Ta₃Te₄ (P6₃/m, #176), (0001)-oriented surface, t_film = 7.1 Å / HSE06 (remark: doubtful: it includes the strain energy of another functional's geometry) / surface formation energy 0.8 J m-2
MoPt₂ (Immm, #71), (100)-oriented surface, t_film = 5.5 Å / HSE06 (remark: doubtful: it includes the strain energy of another functional's geometry) / surface formation energy 2.3 J m-2
BiTeS (C2/m, #12), (110)-oriented surface, t_film = 4.1 Å / optPBE-vdW / surface formation energy 0.3 J m-2
ScHfAg₄ (P4/mmm, #123), (110)-oriented surface, t_film = 9.9 Å / r2SCAN+SOC (remark: doubtful: it includes the strain energy of another functional's geometry) / surface formation energy 1.3 J m-2
La₂Ni₂Ga (C2/c, #15), (010)-oriented surface, t_film = 8.2 Å / HSEsol (remark: doubtful: it includes the strain energy of another functional's geometry) / surface formation energy 1.2 J m-2
Ti₂Pd₂GaSb (I4̄2d, #122), (110)-oriented surface, t_film = 4.3 Å / LDA (remark: doubtful: it includes the strain energy of another functional's geometry) / surface formation energy 1.8 J m-2
Sr₃Al₂O₆ (I4/mmm, #139), (101)-oriented surface, t_film = 11.0 Å / r2SCAN+D4 / surface formation energy 1.2 J m-2
V₃Mo (Fm3̄m, #225), (110)-oriented surface, t_film = 6.4 Å / WC (remark: doubtful: it includes the strain energy of another functional's geometry) / surface formation energy 3.0 J m-2
Zr₂Ti₃Ge₄ (P2₁/c, #14), (100)-oriented surface, t_film = 13.0 Å / HISS (remark: doubtful: it includes the strain energy of another functional's geometry) / surface formation energy 1.9 J m-2
NbPtGe (Pnma, #62), (001)-oriented surface, t_film = 3.7 Å / optB88-vdW (remark: doubtful: it includes the strain energy of another functional's geometry) / surface formation energy 1.6 J m-2
WPt₄Cu₃ (I4/mmm, #139), (100)-oriented surface, t_film = 7.8 Å / r²SCAN / surface formation energy 2.2 J m-2
KAuS₃ (C2/c, #15), (001)-oriented surface, t_film = 6.9 Å / HISS (remark: doubtful: it includes the strain energy of another functional's geometry) / surface formation energy 0.1 J m-2
RbSrCl3 (Pnma), (001) surface, 7.6 Å film / r²SCAN / surface formation energy 0.3 J m-2
CoSb2-type IrN₂, (010)-oriented surface, t_film = 4.9 Å / TPSS (remark: doubtful: it includes the strain energy of another functional's geometry) / surface formation energy 0.8 J m-2
Ti5Sb (Cmmm), (010) surface, 6.5 Å film / PBEsol / surface formation energy 2.2 J m-2
Mg3AuAg2 (P4/mmm), (101) surface, 9.3 Å film / LDA (VWN) (remark: doubtful: it includes the strain energy of another functional's geometry) / surface formation energy 1.3 J m-2
Pd₅AuAl₆ (P2/m, #10), (001)-oriented surface, t_film = 19.5 Å / rMS-RPBEl (remark: doubtful: it includes the strain energy of another functional's geometry) / surface formation energy 1.3 J m-2
NbMoN (P4/nmm, #129), (100)-oriented surface, t_film = 7.7 Å / TM (remark: doubtful: it includes the strain energy of another functional's geometry) / surface formation energy 3.5 J m-2
NbIr₂ (I4₁/amd, #141), (001)-oriented surface, t_film = 12.0 Å / MACE-MPA-0 (machine-learned potential) / surface formation energy 2.6 J m-2
Ba₂Ir₃O₈ (C2/m, #12), (110)-oriented surface, t_film = 11.1 Å / PBEsol / surface formation energy 0.8 J m-2
LaAuN (P4/nmm, #129), (100)-oriented surface, t_film = 9.1 Å / HSE06 (remark: doubtful: it includes the strain energy of another functional's geometry) / surface formation energy 1.2 J m-2
Pb4SnSe4Te (Cm), (010) surface, 4.3 Å film / PET-OMat-S (machine-learned potential) / surface formation energy 0.2 J m-2
Au₄In₂Sb (R3̄m, #166), (0001)-oriented surface, t_film = 13.2 Å / PET-MAD-S 1.6 (machine-learned potential) / surface formation energy 1.0 J m-2
Pb₅S₄Se (I4/m, #87), (001)-oriented surface, t_film = 11.9 Å / r²SCAN / surface formation energy 0.2 J m-2
Co₃Pt₃Ni₂ (Immm, #71), (100)-oriented surface, t_film = 5.4 Å / HSE06 (remark: doubtful: it includes the strain energy of another functional's geometry) / surface formation energy 1.8 J m-2
La₅YSb₆ (C2/m, #12), (010)-oriented surface, t_film = 13.6 Å / PBEsol / surface formation energy 1.0 J m-2
Lu₂O₂Se (P3̄m1, #164), (112̄0)-oriented surface, t_film = 7.4 Å / PBEsol / surface formation energy 1.2 J m-2
TiVMo₂N₄ (P3m1, #156), (112̄0)-oriented surface, t_film = 5.6 Å / r2SCAN+SOC (remark: doubtful: it includes the strain energy of another functional's geometry) / surface formation energy 2.5 J m-2
Ti₂Ru₃Ga (P3̄m1, #164), (101̄0)-oriented surface, t_film = 3.7 Å / rev-vdW-DF2 (remark: doubtful: it includes the strain energy of another functional's geometry) / surface formation energy 2.8 J m-2
Al2Si2O7 (C2/m), (010) surface, 8.1 Å film / r2SCAN+D3(BJ) / surface formation energy 1.5 J m-2
GaO (Imm2, #44), (110)-oriented surface, t_film = 8.6 Å / PET-OMAD-S (machine-learned potential) / surface formation energy 1.8 J m-2
Pd₈AuZn₂ (C2/m, #12), (001)-oriented surface, t_film = 11.8 Å / PBEsol / surface formation energy 1.9 J m-2